Formula & Space group & System & Theory & Result \\
\hline
tetragonal AgAlSnSe4 & I-4 & - & r²SCAN+rVV10 & net spin moment 0.00 μB/atom \\
spinel HgIn2S4 & - & - & HSE06 & E_form -0.59 eV atom⁻¹ \\
RbScBrCl2 & Cmcm & - & PBE & E_form -1.88 eV atom⁻¹ \\
orthorhombic BaMg2Pd & Cmcm & - & r²SCAN, for the best-conducting or the mean polarisation & lowest plasmon energy for the electric field along the most conductive direction or averaged over directions 7.77 eV \\
Ti2SiH & I4/mcm & - & r2SCAN & r2SCAN plasma frequency 3.18 eV; ρ(300 K) for 8 nm × 8 nm wire from r2SCAN 19.2 micro-ohm cm; phonon contribution to the electrical resistivity at 77 K (Ziman formula) 2.95 micro-ohm cm; r2SCAN relative temperature coefficient of the electron-phonon resistivity, d(ln ρ)/dT, at 300 K 0.40 % per K; Drude relaxation time at 300 K (r2SCAN) 14.5 fs; r2SCAN electrical resistivity anisotropy ratio (max/min) 5.77 \\
monoclinic CsGaS3 & P21/c & temperature: 300 & Boltzmann equation in PET-MAD, on a structure that the potential relaxed and DFT didn't & mean phonon thermal conductivity κ_ph at 300 K from the Peierls-Boltzmann equation with a learned interatomic potential 0.42 W/(m K); largest principal value of the lattice thermal conductivity tensor at 300 K (machine learning interatomic potential, phonon BTE) 0.69 W/(m K); smallest eigenvalue of κ_lat (ML potential, phonon BTE, T = 300 K) 0.27 W/(m K); ratio of largest to smallest principal lattice thermal conductivity at 300 K from the phonon Boltzmann equation with a machine-learnt potential 2.53; mean phonon thermal conductivity κ_ph at 300 K for isotopically pure material (Boltzmann transport, machine-learned force field) 0.43 W/(m K); mode-averaged relative phonon linewidth ⟨Γ/ω⟩ (MLFF + BTE, 300 K) 5.0 % \\
NaMgAl(CN2)F4 & Pnma & - & HSE06 & theoretical direct gap E_g^dir 5.81 eV \\
orthorhombic LiSn2Se3 & Cmcm & - & r2SCAN & logarithmic average phonon frequency ω_log in r2SCAN 9.4 meV; London magnetic penetration depth of the defect-free crystal from r2SCAN 73 nm; intrinsic coherence length ξ_0 from r²SCAN 48 nm; spread of SC gap Δ(k) over the FS, r2SCAN 36 %; r2SCAN product λ⟨ω²⟩ of EPC constant and mean square phonon frequency 138 meV² \\
tetragonal LaScCo4B4 & P4/mmm & - & r2SCAN & net spin moment 0.00 μB/atom \\
trigonal RbNaBe2P2 & P-3m1 & - & r2SCAN & net spin moment 0.00 μB/atom \\
ThGeO4 & I41/amd & - & r2SCAN & r2SCAN (∂p/∂T)_V at 300 K 1.18 MPa/K \\
YP12I3 & P-1 & - & r²SCAN+rVV10 & theoretical direct gap E_g^dir 0.57 eV \\
cubic YIn3Te4 & Pm-3m & - & anisotropic Eliashberg theory in PBEsol & superconducting transition temperature from anisotropic Eliashberg theory 1.0 K \\
tetragonal CaRhBeSi2 & P4/nmm & temperature: 300 & self-consistent phonons (a learned potential corrected by PBEsol, on DFT's structure as the potential relaxed it when warm) & SCPH static-limit frequency of the lowest superlattice phonon at 300 K with a potential corrected to the PBEsol level -35 cm^-1; static-limit frequency of the softest cell-doubling zone-boundary mode at 300 K from SCPH with a PBEsol-corrected interatomic potential -35 cm^-1; static frequency ω of the lowest-lying q = 0 optical phonon at T = 300 K by SCPH on a PBEsol-corrected potential 11 cm^-1; anharmonicity measure σ at 300 K (SCPH, PBEsol-corrected potential) 0.23; SCPH volume V at T = 300 K using an interatomic potential corrected to PBEsol 15.81 A^3/atom; SCPH phonon free energy at 300 K using a machine-learned potential corrected to PBEsol 18.3 meV atom⁻¹ \\
monoclinic Cs2Lu2Sn3O10 & C2/m & - & r2SCAN & atomic volume 19.4 A^3/atom \\
orthorhombic GaSiP & Imm2 & - & r²SCAN, on the structure from HSE06 & high-frequency dielectric constant calculated with r2SCAN 10.73 \\
cubic MgAuIn & F-43m & - & r2SCAN & theoretical energy band gap 0.00 eV \\
trigonal CaTl4O2 & P-3m1 & - & r2SCAN & E_form -1.18 eV atom⁻¹ \\
PdTe5 & P-3m1 & wavelength: 532, thickness: 10 & PBEsol, for the best-conducting or the mean polarisation & lowest plasmon energy for the electric field along the most conductive direction or averaged over directions 18.02 eV \\
monoclinic Li4TiGeO6 & Cm & - & DD-r²SCANH with spin-orbit coupling & lowest direct band-to-band transition energy minus band gap in DD-r2SCANH 0.02 eV \\
PbC4O4 & C2/m & - & r²SCAN+rVV10 & frequency of the lowest-lying optical mode 63 cm^-1; highest Γ-point phonon frequency including LO–TO splitting 1811 cm^-1; total width of the hyperbolic bands 365 cm^-1; wavenumber of the lowest infrared-active vibration 63 cm^-1 \\
tetragonal MgCuGe & P4/nmm & - & r2SCAN & lowest of the three principal plasma energies 4.82 eV; total solar absorptance of a smooth, flat surface 40 %; quasi-static Q_LSPR (−ε_1/ε_2) at 633 nm 0.38; reflectance at 633 nm 56 % \\
RbZn2Sb2 & I4/mmm & - & r2SCAN & E_form -0.34 eV atom⁻¹ \\
tetragonal TaVH4 & P4/mmm & - & r2SCAN & maximum local magnetic moment 0.96 μ_B; saturation magnetic polarisation J_s 0.31 T; magnitude of the spin polarization at the Fermi level 21 %; energy by which FM order is favored over the best competing order 6 meV per magnetic atom \\